First-principles data

formula	symmetry	functional	remark	ΔE_f [eV/atom]
Mg3CuZn2	P4/mmm	r2SCAN+D3(BJ)+SOC	-	-0.07
HfGa7	Fm-3m	DFT-r2SCAN	-	-0.07
Ni2ZnGe	P4/mmm	N12	-	-0.39
MoTa3Nb2C3	P3m1	DFT-PBEsol	-	-0.55
RbNaZn2As2	P-3m1	DFT-r2SCAN	-	-0.56
CaWS4	I4_1/a	r2SCAN+SOC	-	-1.08
kesterite-type copper zinc germanium sulfide	-	PET-OMat-S (machine-learned potential)	-	-0.46
Ga4BP4Sb	R3m	DFT (LDA)	-	-0.11
Al3InS6	Cm	PET-OMat-S+D3(BJ) (machine-learned potential)	-	-0.98
Pd5Zn	P-62m	DFT-HSE06	doubtful: it includes the strain energy of another functional's geometry	-0.30
BaSr3Pt2I2	Pm	DFT-r2SCAN	-	-1.29
SrAgPO4	I-4	r2SCAN+D3(BJ)	-	-2.30